First-principles data

| compound | symmetry | system | theory | remark | result |
|---|---|---|---|---|---|
| tetragonal Th2AsPTe2 | P-4m2, no. 115 | - | r²SCAN | - | DOS within ~0.2 eV of EF 0.252 states/eV per atom |
| rhombohedral Bi2RuFeO6 | R3, no. 146 | - | vdW-DF-C09 | not the ground state | DOS within ~0.2 eV of EF 0.632 states/eV per atom; spin polarization P close to the Fermi level 27.16 %; largest atomic spin magnetic moment 3.571 μB |
| Sn4GeSi3 | Pm | - | LAK | - | DOS within ~0.2 eV of EF 0.037 states/eV per atom |
| trigonal AgIn | P-3m1, no. 164 | +1% biaxial strain in the (0001) plane | AM05 | doubtful: the k-mesh, or the interpolation on it, may be too coarse | DOS within ~0.2 eV of EF 0.410 states/eV per atom; average vF 8.656 10⁵ m/s |
| hexagonal CoCu | P-6m2, no. 187 | -2.4% biaxial strain in the (11-20) plane | LDA | - | DOS within ~0.2 eV of EF 1.191 states/eV per atom; average vF 2.749 10⁵ m/s; spin polarization P close to the Fermi level -65.30 %; largest atomic spin magnetic moment 1.404 μB |
| CrH2 | Fm-3m | - | PBEsol | not the ground state; doubtful | DOS within ~0.2 eV of EF 0.609 states/eV per atom |
| orthorhombic Hg2SnSe2Te | Imm2, no. 44 | - | PBE | - | DOS within ~0.2 eV of EF 0.296 states/eV per atom |
| rock salt tantalum(IV) carbide | Fm-3m, no. 225 | - | PBE | - | DOS within ~0.2 eV of EF 0.315 states/eV per atom; average vF 9.628 10⁵ m/s |